First-principles data

With derived from HSE06, and from the study of a defect (r2SCAN, against HSE06's band edges), we obtain for Li incorporated on the Zn sublattice (Li_{Zn}) in Zn2PCl (No. 122) a depth of the dopant acceptor level from the nearest band edge of 1.22 eV.
Calculations on Na incorporated on the Sr sublattice (Na_{Sr}) in SnBi2Sr5O12 (No. 14) with derived from HSE06, and from the study of a defect (r2SCAN, against HSE06's band edges) yield a depth of the dopant acceptor level from the nearest band edge of 1.01 eV.